Crystal  System  Functional  Remark  Result
otherwise clean silicon(001)-2×1 with one gallium atom bonded to the first atom as its dimer partner  reaction Cl* + H* → HCl(g) (recombinative desorption) at neighbouring atoms of two dimers in one row (Si-Cl and Si-H), 2.36 nm² simulation cell  r²SCAN+rVV10  -  zero-point vibrational energy correction to the barrier height -0.09 eV; zero-point energy correction to the reaction energy to the separated products -0.08 eV
bare Mo(110)  etch step NF3(g) → F (on 3 Mo) + NF2 (on 1 Mo) (NF3 breaking its N-F bond), 1.12 nm² cell  r²SCAN+rVV10  -  ZPE(TS) − ZPE(adsorbed state) -0.04 eV; ZPE(TS) − ZPE(separated reactants) -0.05 eV; change in zero-point energy on adsorption, before reaction -0.01 eV; difference in zero-point vibrational energy between the product and the separated reactants -0.02 eV
hydroxylated α-cristobalite SiO2(101) (4.9 OH/nm², single silanols)  etch step (*O)3SiBr + H2O(g) → (*O)2SiBr(OH) + *OH (H2O breaking the Si-O back bond), lateral cell size: 1.63 nm²  r²SCAN+rVV10  -  ΔE_ZPE, adsorbed reactant to TS -0.08 eV; ZPE correction to ETS (referenced to the separated reactants) 0.01 eV; vibrational zero-point correction to ΔE_ads of the unreacted molecule 0.09 eV; zero-point energy difference, product minus isolated reactants 0.09 eV
hydroxylated monoclinic-phase ZrO2 (-111), bridging OH site density 4.5 per nm²  reaction O-H* + Hf(NMe2)4 → O-Hf(NMe2)3* + HNMe2 (first ligand exchange), 1.33 nm² simulation cell  r²SCAN+rVV10  -  change in activation energy on including ZPE, with the adsorbed state as the initial state -0.13 eV; zero-point correction to ETS, with the separated reactants as the zero of energy -0.05 eV; zero-point vibrational contribution to ΔE_ads in the pre-reaction state 0.08 eV; zero-point vibrational energy (ZPVE) correction to the reaction energy between separated reactants and separated products 0.02 eV
otherwise H-saturated 4H-SiC(11-20)  reaction H2O(g) → OH* + H* (dissociative adsorption; OH goes to the Si atom and H to the C atom) at two bonded surface atoms (bare Si and bare C), 1.07 nm² simulation cell  r²SCAN+rVV10  -  change in activation energy on including ZPE, with the adsorbed state as the initial state -0.10 eV; zero-point correction to ETS, with the separated reactants as the zero of energy 0.03 eV; zero-point vibrational contribution to ΔE_ads in the pre-reaction state 0.13 eV; zero-point vibrational contribution to the energy of reaction, with the separated reactants as the zero of energy and the product as the final state 0.11 eV
Al(111) bearing 3.6 terrace F per nm²  etch step *AlF + *F → AlF2(g) (the Al is an adatom, and takes F from the terrace), in-plane supercell area: 1.10 nm2  r²SCAN+rVV10  the saddle may be that of another motion  ΔE_ZPE for the activation barrier -0.01 eV
β-Si3N4(0001) surface with 6.0 NH2/nm² and 6.0 NH/nm²  reaction N-BCl2* + NH3 + NH3 → N-BCl(NH2)* + NH3·HCl (co-reactant's ligand exchange; following N-H* + BCl3 → N-BCl2* + HCl; the grafted B is bonded to one NH of the surface), 1.50 nm² simulation cell  r²SCAN+rVV10  -  change in activation energy on including ZPE, with the adsorbed state as the initial state -0.12 eV; zero-point correction to ETS, with the separated reactants as the zero of energy 0.13 eV; zero-point correction to the co-adsorption energy of both molecules before reaction 0.25 eV
(001)-(2×1) surface of Si, clean away from the reaction site  reaction Cl* + H* → HCl(g) (recombinative desorption) at the two atoms of one dimer (Si-Cl and Sn-H), 2.36 nm² simulation cell  r²SCAN+rVV10  -  zero-point vibrational energy correction to the barrier height -0.08 eV; zero-point energy correction to the reaction energy to the separated products -0.05 eV